Calculated properties

PBEsol gives Sc4ZrNi5 in P4/mmm (+1.5% shear strain between [001] and [100]) a density of states within about 0.2 eV of the Fermi level of 0.809 states/eV per atom, an energy relative to the unstrained cell of 0.565 meV/atom and a shear stress of 0.771 GPa.
PET-MAD-S 1.6 (machine-learned potential) gives Hg3ZnS4 in Amm2 a lowest optical phonon at the zone centre (negative if imaginary) of 11.82 cm⁻¹.
PBEsol gives Gd2CuO4 in I4/mmm a density of states within about 0.2 eV of the Fermi level of 0.111 states/eV per atom, a spin polarisation near the Fermi level of 11.40 % and a largest spin moment on one atom of 6.772 μB.
r2SCAN gives cubic Ag₃TlTiS₄ in P-43m a bulk modulus of 38 GPa.
vdW-DF3-opt1 gives monoclinic LiCdI₃ in C2/m a computed band gap of 2.4 eV.
r2SCAN gives tetragonal CdSn₄Se₅ in I4/mmm a density of states within about 0.2 eV of the Fermi level of 0.039 states/eV per atom.
WC gives Pd2BiSbAs2 in P21 a computed band gap of 0.0 eV.
OFR2 predicts that RhCuF6 in Cm has a net moment of 0.2 μB/atom.
PBEsol+D3(BJ) predicts that monoclinic Al₂Ga₄SbPAs₄ in Cm has a mean electron mass of 0.06 m_e.
MS1 predicts that trigonal In₃BN₂P₂ in P3m1 has a density of states within about 0.2 eV of the Fermi level of 0.085 states/eV per atom.
r²SCAN+rVV10 gives FePdSe4 in R-3 a density of states within about 0.4 eV of the Fermi level of 0.585 states/eV per atom.
HSE06 predicts that monoclinic ZrTi₂Nb₆ in C2/m has an energy of formation of 0.1 eV/atom.
rev-vdW-DF2 predicts that monoclinic Ba₄SiGe₃ in Cm (ε_[010] = +0.8%, uniaxial) has a density of states within about 0.2 eV of the Fermi level of 0.351 states/eV per atom.
PBEsol gives Sn2Hg3Se2Te3 in Imm2 a density of 8.594 g/cm³, a mean distance to the nearest neighbour of 2.917 Å, a lattice constant a of 4.218 Å, a lattice constant b of 5.983 Å, a lattice constant c of 21.13 Å and a mean distance from the Hg site to its 6 nearest neighbours of 2.975 Å.
r2SCAN predicts that monoclinic Sn₂SSeTe₂ in P2 (remark: doubtful: it includes the strain energy of another functional's geometry) has an energy relative to the C2 order with 100% unlike pairs of 0.677 meV/atom.
r2SCAN gives Zr4NiGa in P4/mcc (at 3 GPa) a lattice constant a of 6.574 Å, a lattice constant c of 5.258 Å, a density of 7.209 g/cm³, a mean distance to the nearest neighbour of 2.707 Å, a shortest distance from Ni to its first shell of neighbours of 2.629 Å and a longest distance from Ni to its first shell of neighbours of 2.745 Å.